First-principles data

[DFT-LDA] NbNi3 (space group Pm-3m): lowest optical phonon frequency at Γ (imaginary shown as negative) = 165.5 cm-1
[hybrid DFT (HSE06)] tetragonal BaGa₃Si (space group #107): computed band-gap energy = 0.00 eV
[evGW@r2SCAN] rhombohedral BGa₃P₄ (space group #160), uniaxially strained by +1% along [0001]: computed band-gap energy = 1.82 eV
[AFQMC] tetragonal GaH₅K₂ (space group #123): crystal binding energy relative to isolated atoms = 2.204 eV per atom
[DFT (r2SCAN)] cubic V₃W₅ (space group #229), +0.75% (110) biaxial strain (remark: without LO-TO splitting): maximum zone-center phonon frequency (no LO-TO splitting) = 302 cm-1
[MACE-MPA-0 (machine-learned potential)] orthorhombic AgNaTe (space group #67) (remark: doubtful: it relaxed to a cell whose proportions differ from the given one's by over 8%): bulk modulus B = 15 GPa
[optB88-vdW] Ba2MgCu (space group R3m), on the lattice of Ba2MgPd: mean density of states in a window of roughly ±0.2 eV centred on EF = 0.916 states/eV per atom, average Fermi velocity = 3.420 10⁵ m/s
[r2SCAN-L] cubic AsNa₃S₄ (space group #217): volume per atom = 22.0 Å³ per atom
[optB88-vdW] SiP (space group P-3m1), +1% biaxial strain in the (0001) plane: E_strained − E_unstrained = 2.317 meV/atom, average in-plane stress (tensile positive) = 1.732 GPa
[PET-OMat-S (machine-learned potential)] rhombohedral PtV₄ (space group #166): bulk modulus B = 202 GPa
[DFT (PBEsol)] Mg2STe (space group Pmn21), at 1.5 GPa: volume per atom = 26.5 Å³ per atom
[hybrid DFT (HSE06)] hexagonal AlHNaSb (space group #186): computed lowest direct bandgap = 2.778 eV
[DFT (PBEsol)] rhombohedral Al₃VZr₂ (space group #166), uniaxially strained by +1.2% along [0001]: volume per atom = 17.4 Å³ per atom
[HSE06+D3(BJ)] hexagonal Br₂GdH (space group #194), fixed ErHBr₂ cell: net magnetic moment μ = 1.75 μB per atom
[MACE-MPA-0 (machine-learned potential)] orthorhombic CoHf₂IrSi₄Zr₂ (space group #21): bulk modulus B = 165 GPa
[hybrid DFT (HSE06)] tetragonal In₂La₃Zn (space group #123), +0.75% (001) biaxial strain: lowest optical phonon frequency at Γ (imaginary shown as negative) = 60.02 cm-1
[r2SCAN+D3(BJ)] trigonal AlF₄Ga₃O₄ (space group #156): E_f = -2.65 eV per atom
[PET-OMat-S+D3(BJ) (machine-learned potential)] CdI2-type HfSe₂, +2% strain along [0001], no Poisson relaxation: E_strained − E_unstrained = 1.311 meV/atom, uniaxial stress σ (positive in tension) = 0.821 GPa
[DFT (PBEsol)] trigonal AlGaNP (space group #156), uniaxially strained by -0.75% along [112̄0]: E_strained − E_unstrained = 0.295 meV/atom, uniaxial stress σ (positive in tension) = -0.884 GPa
[DFT (r2SCAN)] monoclinic Mn₆SSe₄Te (space group #8): ⟨dNN⟩ (Mn site, 4-fold coordination) = 2.579 Å
[DFT (PBEsol)] ReGaSi (space group P4/nmm): volume per atom = 13.5 Å³ per atom
[r2SCAN+SOC] hexagonal Cu₂Hf (space group #191), under biaxial strain of +2.25% in the (0001) plane, other dimensions fixed (remark: doubtful): E_strained − E_unstrained = 16.16 meV/atom
[DFT (PBEsol)] Zr2InAl (space group P4/mmm): computed band-gap energy = 0.00 eV
[DFT (PBEsol)] tetragonal CuLiNaPS₄ (space group #82) (remark: doubtful: the cell and its end members may not have kept one structure): formation energy referenced to the I4̄ phases of Na₂CuPS₄ and Li₂CuPS₄ = -12.78 meV/atom